LiGeSbSe3 [#31] | r2SCAN+rVV10 | crystal density: 5.30 g/cm3
LaFeO3 perovskite [#62], (100)-oriented surface | r2SCAN+U | IP: 5.69 eV
Co2RuSn [#225] | r2SCAN meta-GGA | shear modulus: 67 GPa | Young's modulus (Y): 180 GPa
Sm3SiS6Cl [#4] | r2SCAN meta-GGA | E_f: -2.00 eV per atom